First-principles data

As measured, undoped AgAlSe2 (chalcopyrite, I-42d) has a band gap of 2.55 eV. We ran HSE on Zr substituting for Ag in chalcopyrite AgAlSe2 [I-42d] (1 in 10) (remark: doubtful: the moment doesn't fit the electron count, so bands are partly filled on this k-mesh) and found that its calculated max. energy gap near EF is 1.897 eV, its calculated electronic gap between occupied and empty levels is 0.000 eV, its total spin moment per cell is 2.75 Bohr magnetons and its maximum local spin moment is 1.368 Bohr magnetons.
We ran HSE06+D3(BJ) on Zr2IBr5 [Amm2, #38] and found that its calculated max. energy gap near EF is 1.262 eV and its calculated electronic gap between occupied and empty levels is 0.922 eV.